r2SCAN run on CaPdZn2 [Cmcm, no. 63] finished: resistivity–mean free path product along the worst axis = 20.4 ×10⁻¹⁶ Ω m²
r2SCAN run on La2Rh4GaSi3 [P-4m2] finished: La 5d orbital occupancy per atom = 2.1, occupied La 5d band center relative to the Fermi level = -2.85 eV, La 4f orbital occupancy per atom = 0.2, occupied La 4f band center relative to the Fermi level = -2.05 eV, Rh 4d orbital occupancy per atom = 8.4, occupied Rh 4d band center relative to the Fermi level = -3.00 eV
r2SCAN run on Cr2CoB2 [Immm] finished: ε″ (interband, 0.5 eV) = 68, ε″ (interband, 0.75 eV) = 49, ε″ (interband, 1 eV) = 52, ε″ (interband, 1.25 eV) = 45, ε″ (interband, 1.5 eV) = 46, ε″ (interband, 2 eV) = 31
r2SCAN run on niobium monosulfide (NbS) [Pnma, no. 62] finished: niobium electric field gradient (Vzz) = -2.22 ×10²¹ V/m², (Vxx − Vyy)/Vzz at the Nb site = 0.93, abs(CQ) for Nb = 17.1 MHz, highest zero-field quadrupole resonance frequency of the Nb nuclei = 2.64 MHz, sulfur electric field gradient (Vzz) = 1.18 ×10²¹ V/m², (Vxx − Vyy)/Vzz at the S site = 0.19